Computed values

| Compound | System | Theory | Remark | Layer-resolved CBM weight (layer 5, numbered bottom to top) [%] | Layer-resolved CBM weight (layer 6, numbered bottom to top) [%] |
|---|---|---|---|---|---|
| a 6-layer stack of MoS2 in AbA BcB CaC AbA CaC AbA stacking | sites lettered from the bottom, anions in capitals | rev-vdW-DF2 with spin-orbit coupling | not checked against measurements | 4 | 1 |
| 6-layer WSe2 stacked AbA BcB CaC BcB AbA BcB from bottom to top | stacking listed bottom to top, anions in uppercase | rev-vdW-DF2 with spin-orbit coupling | not checked against measurements | 33 | 11 |